DFT results

- single Nb adatom on a free-standing pristine GaS monolayer: r2SCAN+rVV10 (remark: this method missed its lab check; a lower state that displaces an atom of the sheet isn't counted) adsorption energy at the most stable site, relative to the isolated atom (positive = bound) 3.18 eV, energy relative to bulk Nb at its deepest site 3.58 eV
- one Co atom on free-standing monolayer 1H-WS2 with two S vacancies, one in each face and as close as they can be: HSE06+rVV10 on r2SCAN+rVV10 geometries (remark: the same calculation in r2SCAN+rVV10 missed its lab check) adsorption energy at the most stable site, relative to the isolated atom (positive = bound) 2.83 eV, ETS − E_free atom for penetration through the sheet 0.30 eV, energy relative to an adatom on the pristine sheet at its deepest site -1.69 eV, transition-state energy of through-layer migration, adatom on the pristine layer as reference 1.44 eV